First-principles data

We ran DFT-PBEsol on TaTi3Si4 [Pmmm, No. 47] (+1.6% axial strain along [100] at fixed cross-section) and found that its mean nearest-neighbour (NN) spacing is 2.605 Å, its shortest center-to-vertex distance in the Ti coordination polyhedron is 2.587 Å and its maximum first-shell Ti–neighbour separation r_max is 2.890 Å.
We ran DFT-r2SCAN on an isolated sheet of phosphorus and found that its mean nearest-neighbour (NN) spacing is 2.244 Å, its vertical height h between the lowest and highest atoms is 1.216 Å, its lattice parameter a is 3.267 Å and its mean distance between the phosphorus site and the 3 closest atoms is 2.244 Å.
We ran DFT-PBE on CoCuGa3 [P3m1] (on the lattice of CoCuAl3) and found that its mean nearest-neighbour (NN) spacing is 2.431 Å and its mean first-shell distance at the Ga site is 2.714 Å.
We ran DFT-PBE on MnCo2Ni [Pmma, No. 51] (+2% axial strain along [010] at fixed cross-section) and found that its mean nearest-neighbour (NN) spacing is 2.482 Å, its shortest center-to-vertex distance in the Mn coordination polyhedron is 2.474 Å and its maximum first-shell Mn–neighbour separation r_max is 2.532 Å.
When H2Sb2TiO6 [P-3m1, No. 164] (lattice fixed to that of H2Sb2ZrO6) is calculated with PBE+D3(BJ), the mean nearest-neighbour (NN) spacing is 1.825 Å and the mean distance between the titanium site and the 6 closest atoms is 1.980 Å.
We ran DFT-PBEsol on ordered Sn0.5Ge0.5 [C2/m, No. 12] (+4.5% (010) biaxial strain, out-of-plane dimension fixed) and found that its mean nearest-neighbour (NN) spacing is 2.776 Å, its shortest center-to-vertex distance in the Sn coordination polyhedron is 2.884 Å and its maximum first-shell Sn–neighbour separation r_max is 3.593 Å.
When MoO2 [P42/mnm] (on the lattice of HfO2) is calculated with DFT-PBEsol, the mean nearest-neighbour (NN) spacing is 2.017 Å and the mean distance between the molybdenum site and the 6 closest atoms is 2.083 Å.
When Zr5Sn3O [P63/mcm] (+6.75% shear strain between [0001] and [1-100]) is calculated with DFT-r2SCAN, the mean nearest-neighbour (NN) spacing is 2.641 Å, the shortest center-to-vertex distance in the Sn coordination polyhedron is 2.884 Å and the maximum first-shell Sn–neighbour separation r_max is 3.794 Å.
We ran DFT-PBEsol on Fe5Co3 [Im-3m, No. 229] (+1.6% (001) biaxial strain, out-of-plane dimension fixed) and found that its mean nearest-neighbour (NN) spacing is 2.453 Å, its shortest center-to-vertex distance in the Fe coordination polyhedron is 2.453 Å and its maximum first-shell Fe–neighbour separation r_max is 2.453 Å.
When In3SbSe3Te3 [Cm, No. 8] (lattice fixed to that of Bi3SbSe3Te3) is calculated with DFT-PBEsol, the mean nearest-neighbour (NN) spacing is 2.759 Å and the mean distance between the indium site and the 6 closest atoms is 2.986 Å.
We ran DFT-PBE on an isolated sheet of GeSSe and found that its mean nearest-neighbour (NN) spacing is 2.470 Å, its vertical height h between the lowest and highest atoms is 3.062 Å, its lattice parameter a is 3.538 Å, its length of lattice vector b is 6.116 Å and its mean distance between the germanium site and the 6 closest atoms is 2.507 Å.
When ZnGa2S4 [C2] is calculated with DFT-PBEsol (remark: doubtful), the mean nearest-neighbour (NN) spacing is 2.307 Å.
When TiPt [Pm-3m] (on the lattice of HfPt) is calculated with DFT-PBEsol, the mean nearest-neighbour (NN) spacing is 2.854 Å and the mean distance between the titanium site and the 8 closest atoms is 2.854 Å.
When digallium triselenide [R-3c, No. 167] (lattice fixed to that of Ga2S3) is calculated with DFT-PBEsol, the mean nearest-neighbour (NN) spacing is 2.383 Å and the mean distance between the selenium site and the 4 closest atoms is 2.455 Å.
When an isolated sheet of gallium(II) telluride (in-plane ε_xx = ε_yy = +0.75%) is calculated with DFT-PBE, the mean nearest-neighbour (NN) spacing is 2.594 Å, the vertical height h between the lowest and highest atoms is 4.998 Å, the shortest center-to-vertex distance in the Te coordination polyhedron is 2.712 Å and the maximum first-shell Te–neighbour separation r_max is 2.712 Å.
When ordered Li0.5K0.5F [P4/mmm, No. 123] (lattice fixed to that of LiAgF2) is calculated with DFT-PBE, the mean nearest-neighbour (NN) spacing is 2.377 Å and the mean distance between the potassium site and the 6 closest atoms is 2.396 Å.
We ran DFT-PBEsol on Ru7Ag3 [P-6m2, No. 187] (lattice fixed to that of Ru7Rh3) and found that its mean nearest-neighbour (NN) spacing is 2.594 Å and its mean distance between the silver site and the 12 closest atoms is 2.725 Å.
We ran DFT-PBEsol on AgTaO3 [R-3c] (+1.5% uniaxial strain along [0001], other dimensions held) and found that its mean nearest-neighbour (NN) spacing is 2.075 Å, its shortest center-to-vertex distance in the Ta coordination polyhedron is 2.000 Å and its maximum first-shell Ta–neighbour separation r_max is 2.000 Å.
We ran DFT-PBEsol on Sc3InAl3N7 [I4mm] (+6.75% shear strain between [110] and [001]) and found that its mean nearest-neighbour (NN) spacing is 2.044 Å, its shortest center-to-vertex distance in the In coordination polyhedron is 2.188 Å and its maximum first-shell In–neighbour separation r_max is 2.410 Å.
When ordered Sn0.5Ge1.5SiN4 [Pm, No. 6] (+3% (001) biaxial strain, out-of-plane dimension fixed) is calculated with DFT-PBEsol, the mean nearest-neighbour (NN) spacing is 1.827 Å, the shortest center-to-vertex distance in the N coordination polyhedron is 1.722 Å and the maximum first-shell N–neighbour separation r_max is 2.039 Å.
We ran DFT-PBE on GaAl3O6 [R-3] (+2% biaxial strain in the (0001) plane, other dimensions held) and found that its mean nearest-neighbour (NN) spacing is 1.908 Å, its shortest center-to-vertex distance in the Al coordination polyhedron is 1.884 Å and its maximum first-shell Al–neighbour separation r_max is 2.044 Å.
When InGaCl2Br2 [C2/m] (+2% biaxial strain in the (100) plane, other dimensions held) is calculated with rev-vdW-DF2, the mean nearest-neighbour (NN) spacing is 2.618 Å, the shortest center-to-vertex distance in the In coordination polyhedron is 3.293 Å and the maximum first-shell In–neighbour separation r_max is 3.776 Å.
When FeNiB2 [Pmc21] (+0.75% shear strain between [001] and [010]) is calculated with DFT-PBEsol, the mean nearest-neighbour (NN) spacing is 1.950 Å, the shortest center-to-vertex distance in the Ni coordination polyhedron is 2.067 Å and the maximum first-shell Ni–neighbour separation r_max is 2.150 Å.
We ran DFT-PBE on ordered Cd0.5Zn0.5O [Cm, No. 8] (-3% (001) biaxial strain, out-of-plane dimension fixed) and found that its mean nearest-neighbour (NN) spacing is 2.031 Å, its shortest center-to-vertex distance in the Cd coordination polyhedron is 2.136 Å and its maximum first-shell Cd–neighbour separation r_max is 2.207 Å.